Calculated properties

Q: What does rev-vdW-DF2 give for the reaction MoCl$_{5}$* + Si* → MoCl$_{4}$* + SiCl* on the Mo(321) surface (remark: this method puts whole depositions too far uphill)?
A: The energy change of the surface reaction, each species adsorbed on its own is 0.24 eV.

Q: What does RPBE//rev-vdW-DF2 give for the reaction CHCCHC* → CCHC* + CH* on Rh(111) (remark: not checked against measurements)?
A: The energy change of the surface reaction, each species adsorbed on its own is 0.08 eV.